Calculated properties

an N vacancy with added 2 F near the interface of Si3N4 on the polar faces of GaN, 1.4 Å into the GaN from interface 1, the Ga face, (0001), of GaN against Si3N4 | HISS (remark: one site in one model; shallow levels aren't counted; the defect moves or rebonds away from this site; a charge that is stable in HSE06 wasn't tried in r2SCAN) | stable defect charge at E$_{F}$ − E$_{V}$ = 0, with E$_{V}$ that of GaN: 1 e | stable charge state at the CBM of GaN: -1 e